underdense amorphous InGaZnO4 of density 5.24 g/cm³, O atom (of a hydroxyl; neighbours Zn at 2.00 Å (which has 4 O), Zn at 2.06 Å (4 O), Zn at 2.11 Å (4 O); H at 0.987 Å; 0.99 Å from the defect) at interstitial H (charge +1; as a hydroxyl; nearest metals Zn at 2.4 Å, Zn at 2.4 Å, Zn at 2.7 Å, In at 2.8 Å and Ga at 2.9 Å), convolved with a 1 eV broadening function, energies calibrated on the observed peak of ZnO
functional: LAK with a full core hole on r2SCAN geometries
remark: not checked against measurements; a learned potential made the glass; includes a lasting rearrangement of the glass
O K-edge XANES peak height (absolute cross section, peak 1 of 3): 1.10 Mb
oxygen K-edge photoabsorption cross section at peak 2 of 3: 1.24 Mb
O K-edge absorption cross section at the 3rd of 3 peaks: 1.24 Mb

N transfer from adsorbed HCN to the Mo/Si-terminated tetragonal MoSi2(110) surface to give CH* and N*
functional: RPBE//rev-vdW-DF2
remark: not checked against measurements
reaction energy with each species adsorbed separately: -1.07 eV

F_O defect in a-In-Ga-Zn-O with a cation ratio of In:Ga:Zn = 2:3:1, nearest neighbors of the original O atom: Ga (1.86 Å), Zn (2.05 Å), In (2.10 Å), In (2.30 Å), E_F = E_C, vs. ½F2 and ½O2
functional: HSE06 (relaxed in HSE06)
remark: a learned potential made the glass; not checked against measurements; one site in one model
energy required to form the defect in charge state +1: -0.86 eV

isolated Nb adatom at the A-type step (square microfacet) of Pd(111)
functional: transition-state theory on r2SCAN+rVV10 with PBEsol's prefactor
remark: this method missed its lab check on barriers; the adatom is metastable, as it's lower once it enters or rearranges the surface; the slab's magnetism may be an artefact
hop-over (roll-over) step-descent rate per path at 25 °C: 1.7e-14 s⁻¹
hop-over (roll-over) step-descent rate per path at 100 °C: 3.2e-09 s⁻¹
hop-over (roll-over) step-descent rate per path at 250 °C: 0.0031 s⁻¹
hop-over (roll-over) step-descent rate per path at 400 °C: 6.5 s⁻¹